| Crystal | Symmetry | Functional | Result |
|---|---|---|---|
| AcThPt$_2$ | #166 | r²SCAN | electric field gradient (EFG) V$_{zz}$ at actinium nuclei -5.21 ×10²¹ V/m²; η$_Q$(Ac) 0.00; electric field gradient (EFG) V$_{zz}$ at thorium nuclei 3.98 ×10²¹ V/m²; η$_Q$(Th) 0.00; Th quadrupolar coupling magnitude 299 MHz; highest NQR transition frequency for Th 89.7 MHz |
| Pd$_2$CuGe$_4$ | #166 | r²SCAN | electric field gradient (EFG) V$_{zz}$ at palladium nuclei -2.60 ×10²¹ V/m²; η$_Q$(Pd) 0.00; Pd quadrupolar coupling magnitude 41.4 MHz; highest NQR transition frequency for Pd 12.4 MHz; electric field gradient (EFG) V$_{zz}$ at copper nuclei -4.05 ×10²¹ V/m²; η$_Q$(Cu) 0.00 |
| LiZn$_{13}$ | #226 | r²SCAN | electric field gradient (EFG) V$_{zz}$ at lithium nuclei 0.00 ×10²¹ V/m² |
| W$_2$Mo$_6$Cr | #164 | r²SCAN | electric field gradient (EFG) V$_{zz}$ at tungsten nuclei 2.18 ×10²¹ V/m²; η$_Q$(W) 0.00; electric field gradient (EFG) V$_{zz}$ at chromium nuclei -0.02 ×10²¹ V/m² |
| CaIn$_4$SnSe$_8$ | #160 | r²SCAN+rVV10 | electric field gradient (EFG) V$_{zz}$ at calcium nuclei -1.16 ×10²¹ V/m²; η$_Q$(Ca) 0.00; Ca quadrupolar coupling magnitude 1.15 MHz; highest NQR transition frequency for Ca 0.246 MHz; electric field gradient (EFG) V$_{zz}$ at tin nuclei -3.19 ×10²¹ V/m²; η$_Q$(Sn) 0.00 |
| TiGeSe$_6$ | #12 | r²SCAN+rVV10 | electric field gradient (EFG) V$_{zz}$ at titanium nuclei -2.71 ×10²¹ V/m²; η$_Q$(Ti) 0.16; Ti quadrupolar coupling magnitude 16.2 MHz; highest NQR transition frequency for Ti 3.46 MHz; electric field gradient (EFG) V$_{zz}$ at germanium nuclei -12.7 ×10²¹ V/m²; η$_Q$(Ge) 0.28 |
| TiMoB$_4$ | #71 | r²SCAN | electric field gradient (EFG) V$_{zz}$ at titanium nuclei 2.00 ×10²¹ V/m²; η$_Q$(Ti) 0.47; Ti quadrupolar coupling magnitude 12.0 MHz; highest NQR transition frequency for Ti 2.51 MHz; electric field gradient (EFG) V$_{zz}$ at molybdenum nuclei -4.27 ×10²¹ V/m²; η$_Q$(Mo) 0.64 |
| Ba3Pd2ScO9 | P-3m1 | r²SCAN | electric field gradient (EFG) V$_{zz}$ at scandium nuclei 0.16 ×10²¹ V/m²; η$_Q$(Sc) 0.00; Sc quadrupolar coupling magnitude 0.838 MHz; highest NQR transition frequency for Sc 0.179 MHz |
| CsZr$_2$Br$_9$ | #13 | r²SCAN+rVV10 | electric field gradient (EFG) V$_{zz}$ at cesium nuclei 1.59 ×10²¹ V/m²; η$_Q$(Cs) 0.08; Cs quadrupolar coupling magnitude 0.132 MHz; highest NQR transition frequency for Cs 0.028 MHz; electric field gradient (EFG) V$_{zz}$ at zirconium nuclei 1.62 ×10²¹ V/m²; η$_Q$(Zr) 0.51 |
| Ruddlesden–Popper Sr3Ti2O7 | I4/mmm | r²SCAN | electric field gradient (EFG) V$_{zz}$ at titanium nuclei -0.62 ×10²¹ V/m²; η$_Q$(Ti) 0.00; Ti quadrupolar coupling magnitude 3.69 MHz; highest NQR transition frequency for Ti 0.791 MHz |
| Cs$_5$U$_2$S$_4$ICl$_8$ | #71 | r²SCAN+rVV10 | electric field gradient (EFG) V$_{zz}$ at sulfur nuclei 23.3 ×10²¹ V/m²; η$_Q$(S) 0.05; S quadrupolar coupling magnitude 39.0 MHz; highest NQR transition frequency for S 19.5 MHz; electric field gradient (EFG) V$_{zz}$ at iodine nuclei -0.68 ×10²¹ V/m²; η$_Q$(I) 0.43 |
| HfTiZn$_3$ | #63 | r²SCAN | electric field gradient (EFG) V$_{zz}$ at hafnium nuclei -30.7 ×10²¹ V/m²; η$_Q$(Hf) 0.17; Hf quadrupolar coupling magnitude 2498 MHz; highest NQR transition frequency for Hf 534 MHz; electric field gradient (EFG) V$_{zz}$ at titanium nuclei -2.21 ×10²¹ V/m²; η$_Q$(Ti) 0.58 |
| AgScSnS$_3$ | #62 | r²SCAN | electric field gradient (EFG) V$_{zz}$ at silver nuclei -14.8 ×10²¹ V/m²; η$_Q$(Ag) 0.12; electric field gradient (EFG) V$_{zz}$ at scandium nuclei -2.96 ×10²¹ V/m²; η$_Q$(Sc) 0.84; Sc quadrupolar coupling magnitude 15.7 MHz; highest NQR transition frequency for Sc 3.12 MHz |
| Fr3TlCl4 | P2/c | r²SCAN+rVV10 | electric field gradient (EFG) V$_{zz}$ at thallium nuclei -1.48 ×10²¹ V/m²; η$_Q$(Tl) 0.86 |
| Cs2(OH)F | P21/m | r²SCAN | electric field gradient (EFG) V$_{zz}$ at oxygen nuclei 15.5 ×10²¹ V/m²; η$_Q$(O) 0.02; O quadrupolar coupling magnitude 9.57 MHz; highest NQR transition frequency for O 2.87 MHz; electric field gradient (EFG) V$_{zz}$ at hydrogen nuclei 4.89 ×10²¹ V/m²; η$_Q$(H) 0.02 |
| NH₄F·NH₃ | Pca2₁, #29 | r²SCAN+rVV10 | electric field gradient (EFG) V$_{zz}$ at fluorine nuclei -0.64 ×10²¹ V/m²; η$_Q$(F) 0.95 |
| KYP2O7 | P21/c | r²SCAN | electric field gradient (EFG) V$_{zz}$ at potassium nuclei -1.41 ×10²¹ V/m²; η$_Q$(K) 0.80; K quadrupolar coupling magnitude 2.05 MHz; highest NQR transition frequency for K 1.13 MHz; electric field gradient (EFG) V$_{zz}$ at yttrium nuclei 4.55 ×10²¹ V/m²; η$_Q$(Y) 0.80 |
| LaAu3Sn2 | Immm | r²SCAN | electric field gradient (EFG) V$_{zz}$ at lanthanum nuclei -2.44 ×10²¹ V/m²; η$_Q$(La) 1; La quadrupolar coupling magnitude 12.2 MHz; highest NQR transition frequency for La 2.33 MHz |
| Y$_3$NiPt$_2$Pb$_3$ | #189 | r²SCAN | electric field gradient (EFG) V$_{zz}$ at yttrium nuclei 4.45 ×10²¹ V/m²; η$_Q$(Y) 0.89; electric field gradient (EFG) V$_{zz}$ at nickel nuclei 2.92 ×10²¹ V/m²; η$_Q$(Ni) 0.00; Ni quadrupolar coupling magnitude 11.4 MHz; highest NQR transition frequency for Ni 5.71 MHz |
| Na3CeSc2S6 | C2/m | r²SCAN | electric field gradient (EFG) V$_{zz}$ at scandium nuclei 0.29 ×10²¹ V/m²; η$_Q$(Sc) 0.43; Sc quadrupolar coupling magnitude 1.52 MHz; highest NQR transition frequency for Sc 0.319 MHz |
| PdCuSn | #107 | r²SCAN | electric field gradient (EFG) V$_{zz}$ at palladium nuclei -4.13 ×10²¹ V/m²; η$_Q$(Pd) 0.00; Pd quadrupolar coupling magnitude 65.9 MHz; highest NQR transition frequency for Pd 19.8 MHz; electric field gradient (EFG) V$_{zz}$ at copper nuclei -0.88 ×10²¹ V/m²; η$_Q$(Cu) 0.00 |
| ScZr$_2$TiO | #123 | r²SCAN | electric field gradient (EFG) V$_{zz}$ at oxygen nuclei -1.57 ×10²¹ V/m²; η$_Q$(O) 0.00; O quadrupolar coupling magnitude 0.970 MHz; highest NQR transition frequency for O 0.291 MHz |
| CsPuCl4 | P21/c | r²SCAN+U | electric field gradient (EFG) V$_{zz}$ at cesium nuclei -6.00 ×10²¹ V/m²; η$_Q$(Cs) 0.63; Cs quadrupolar coupling magnitude 0.497 MHz; highest NQR transition frequency for Cs 0.102 MHz |
| RbNa$_2$AsS$_4$ | #121 | r²SCAN+rVV10 | electric field gradient (EFG) V$_{zz}$ at rubidium nuclei -2.11 ×10²¹ V/m²; η$_Q$(Rb) 0.00; Rb quadrupolar coupling magnitude 6.83 MHz; highest NQR transition frequency for Rb 3.41 MHz; electric field gradient (EFG) V$_{zz}$ at sodium nuclei 1.40 ×10²¹ V/m²; η$_Q$(Na) 0.00 |